Simulation summary

Cd3W electrode on silica by r²SCAN with HSE06 band edges (remark: a learned potential made the glass; doubtful) -> φBp 5.482 eV
Ta0.7Zr0.3O2.35/gallium nitride by r²SCAN with hybrid band edges (remark: a learned potential made the glass) -> valence band offset (barrier for holes) 1.093 eV
IrPt electrode on hafnium oxide by r²SCAN with HSE06 band edges (remark: a learned potential made the glass; doubtful) -> φBp 2.783 eV
crystalline HfZrC2 electrode on hafnium silicate by r²SCAN with HSE06 band edges (remark: a learned potential made the glass; doubtful) -> φBp 3.999 eV
Ir3Lu electrode on hafnium oxide by r²SCAN with HSE06 band edges (remark: a learned potential made the glass; doubtful) -> φBp 3.663 eV
CoTl electrode on alumina by r²SCAN with HSE06 band edges (remark: a learned potential made the glass; doubtful) -> φBp 4.479 eV
crystalline ZrAlN2 electrode on alumina by r²SCAN with HSE06 band edges (remark: a learned potential made the glass; doubtful) -> φBp 5.348 eV
crystalline Ta3NbN4 electrode on hafnium oxide, interfacial oxygen 2 nm⁻² by r²SCAN with HSE06 band edges (remark: a learned potential made the glass; doubtful) -> φBp 3.828 eV
AlRh on amorphous SiO2 by r²SCAN with HSE06 band edges (remark: a learned potential made the glass; doubtful) -> φBp 5.042 eV
Nb3Ta electrode on hafnium oxide by r²SCAN with HSE06 band edges (remark: a learned potential made the glass; doubtful) -> φBp 4.065 eV
crystalline Ti3ScN4 on amorphous ZrO2 with 2 O/nm² between them by r²SCAN with HSE06 band edges (remark: a learned potential made the glass; doubtful) -> φBp 3.807 eV
titanium ditelluride/single-layer bismuth oxybromide by r²SCAN+rVV10 with HSE06 band edges (remark: this method failed a lab check: a barrier's change between two contacts, against spectra) -> φBp 2.967 eV
Ta3Ni on amorphous HfO2 by r²SCAN with HSE06 band edges (remark: a learned potential made the glass; doubtful) -> φBp 4.022 eV
P63/mcm Hf5Ge3(10-10) on I4mm Pb2ZrTiO6(100) [perovskite (110)] by r²SCAN+rVV10 with HSE06 band edges (remark: this method failed a lab check: a barrier's change between two metals on one substrate) -> φBp 2.84 eV
crystalline Re3Ni electrode on alumina, interfacial oxygen 2 nm⁻² by r²SCAN with HSE06 band edges (remark: a learned potential made the glass; doubtful) -> φBp 3.848 eV
Sb3Be electrode on zirconia by r²SCAN with HSE06 band edges (remark: a learned potential made the glass; doubtful) -> φBp 3.865 eV